When randomly located oxygen interstitial defects (O_i) in PtSi (space group Pnma) (3.0 for every 100 atomic sites of the perfect crystal) is calculated with GGA-PBEsol (remark: the perfect host distorts too; many defects may have changed form on relaxing), the shortest O–O distance is 2.68 Å, the d_min(O–Pt) is 2.11 Å, the d_min(O–Si) is 1.66 Å, the shortest Pt–Pt distance is 2.63 Å, the d_min(Pt–Si) is 2.29 Å and the shortest Si–Si distance is 2.59 Å. We ran GGA-PBEsol on O randomly substituted for N in W2N (space group I41/amd) (12.0 defects per 100 lattice sites, i.e. 36% of the N sublattice) and found that its shortest O–O distance is 2.38 Å, its d_min(O–N) is 2.52 Å, its d_min(O–W) is 2.00 Å, its shortest N–N distance is 2.72 Å, its d_min(N–W) is 2.02 Å and its shortest W–W distance is 2.60 Å. We ran GGA-PBEsol on randomly located oxygen interstitial defects (O_i) in Rh (space group Fm-3m) (5.8 for every 100 atomic sites of the perfect crystal) and found that its shortest O–O distance is 2.64 Å, its d_min(O–Rh) is 1.88 Å and its shortest Rh–Rh distance is 2.42 Å. When randomly located oxygen interstitial defects (O_i) in NiSi (space group Pnma) (3.1 for every 100 atomic sites of the perfect crystal) is calculated with GGA-PBEsol (remark: a cell changed shape, which a film might not allow), the shortest O–O distance is 2.71 Å, the d_min(O–Ni) is 1.92 Å, the d_min(O–Si) is 1.66 Å, the shortest Ni–Ni distance is 2.43 Å, the d_min(Ni–Si) is 2.15 Å and the shortest Si–Si distance is 2.47 Å. When randomly placed interstitial O atoms in Ta (space group Im-3m) (6.0 per 100 lattice sites) is calculated with GGA-PBEsol, the shortest O–O distance is 2.84 Å, the d_min(O–Ta) is 1.99 Å and the shortest Ta–Ta distance is 2.61 Å. When randomly located oxygen interstitial defects (O_i) in ZrSi2 (space group Cmcm) (11.8 for every 100 atomic sites of the perfect crystal) is calculated with GGA-PBEsol, the shortest O–O distance is 2.42 Å, the d_min(O–Zr) is 2.06 Å, the d_min(O–Si) is 1.65 Å, the shortest Zr–Zr distance is 3.37 Å, the d_min(Zr–Si) is 2.59 Å and the shortest Si–Si distance is 2.30 Å. We ran GGA-PBEsol on amorphous Cu80O20 (melt-quenched) (remark: a learned potential made the glass) and found that its shortest O–O distance is 2.70 Å, its minimum O–Cu nearest-neighbour separation is 1.80 Å and its shortest Cu–Cu distance is 2.31 Å. We ran GGA-PBEsol on O randomly substituted for C in WC (space group P-6m2) (5.9 defects per 100 lattice sites, i.e. 12% of the C sublattice) and found that its shortest O–O distance is 2.79 Å, its d_min(O–C) is 2.79 Å, its d_min(O–W) is 2.16 Å, its shortest C–C distance is 2.82 Å, its d_min(C–W) is 2.12 Å and its shortest W–W distance is 2.74 Å. When O randomly substituted for N in TiN (space group Fm-3m) (2.9 defects per 100 lattice sites, i.e. 6% of the N sublattice) is calculated with GGA-PBEsol, the shortest O–O distance is 2.92 Å, the d_min(O–N) is 2.94 Å, the d_min(O–Ti) is 2.11 Å, the shortest N–N distance is 2.94 Å, the d_min(N–Ti) is 2.01 Å and the shortest Ti–Ti distance is 2.85 Å. When randomly placed interstitial O atoms in CoSi2 (space group Fm-3m) (12.1 per 100 lattice sites) is calculated with GGA-PBEsol, the shortest O–O distance is 2.39 Å, the d_min(O–Co) is 1.83 Å, the d_min(O–Si) is 1.67 Å, the shortest Co–Co distance is 2.82 Å, the d_min(Co–Si) is 2.09 Å and the shortest Si–Si distance is 2.36 Å. When randomly located oxygen interstitial defects (O_i) in RuAl (space group Pm-3m) (6.1 for every 100 atomic sites of the perfect crystal) is calculated with GGA-PBEsol, the shortest O–O distance is 2.61 Å, the d_min(O–Al) is 1.79 Å, the d_min(O–Ru) is 1.96 Å, the shortest Al–Al distance is 2.50 Å, the d_min(Al–Ru) is 2.40 Å and the shortest Ru–Ru distance is 2.61 Å. We ran GGA-PBEsol on randomly located oxygen interstitial defects (O_i) in IrAl (space group Pm-3m) (2.8 for every 100 atomic sites of the perfect crystal) and found that its shortest O–O distance is 2.38 Å, its d_min(O–Al) is 1.78 Å, its d_min(O–Ir) is 2.01 Å, its shortest Al–Al distance is 2.73 Å, its d_min(Al–Ir) is 2.37 Å and its shortest Ir–Ir distance is 2.74 Å. We ran GGA-PBEsol on randomly located oxygen interstitial defects (O_i) in IrSi (space group Pnma) (6.0 for every 100 atomic sites of the perfect crystal) and found that its shortest O–O distance is 3.36 Å, its d_min(O–Ir) is 2.06 Å, its d_min(O–Si) is 1.66 Å, its shortest Ir–Ir distance is 2.66 Å, its d_min(Ir–Si) is 2.23 Å and its shortest Si–Si distance is 2.44 Å. We ran GGA-PBEsol on randomly located oxygen interstitial defects (O_i) in Ni2Al3 (space group P-3m1) (concentration of 6.0 per 100 lattice sites, initially placed at the site identified by a DFT search) (remark: the interstitials may not be on their most stable site; many interstitials left their starting site; not fully relaxed) and found that its shortest O–O distance is 2.48 Å, its d_min(O–Ni) is 1.90 Å, its d_min(O–Al) is 1.74 Å, its shortest Ni–Ni distance is 2.35 Å, its d_min(Ni–Al) is 2.25 Å and its shortest Al–Al distance is 2.59 Å. We ran GGA-PBEsol on randomly located oxygen interstitial defects (O_i) in NiSi2 (space group Fm-3m) (2.9 for every 100 atomic sites of the perfect crystal) and found that its shortest O–O distance is 2.71 Å, its d_min(O–Ni) is 1.88 Å, its d_min(O–Si) is 1.68 Å, its shortest Ni–Ni distance is 3.41 Å, its d_min(Ni–Si) is 2.15 Å and its shortest Si–Si distance is 2.41 Å. We ran GGA-PBEsol on amorphous W65O35 (melt-quenched) (remark: its elements have begun to separate, so it may depend on the cell's size; not fully relaxed; a learned potential made the glass) and found that its shortest O–O distance is 2.26 Å, its minimum O–W nearest-neighbour separation is 1.77 Å and its shortest W–W distance is 2.46 Å. We ran GGA-PBEsol on O randomly substituted for N in TaN (space group P-6m2) (11.8 defects per 100 lattice sites, i.e. 24% of the N sublattice) and found that its shortest O–O distance is 2.79 Å, its d_min(O–N) is 2.84 Å, its d_min(O–Ta) is 2.17 Å, its shortest N–N distance is 2.88 Å, its d_min(N–Ta) is 2.16 Å and its shortest Ta–Ta distance is 2.79 Å. When randomly located oxygen interstitial defects (O_i) in Cu (space group Fm-3m) (5.8 for every 100 atomic sites of the perfect crystal) is calculated with GGA-PBEsol, the shortest O–O distance is 2.53 Å, the d_min(O–Cu) is 1.86 Å and the shortest Cu–Cu distance is 2.31 Å.